Computed values

ScRuPtSn [I-4m2] / r2SCAN+rVV10 / volume per atom 16.7 Å^3/atom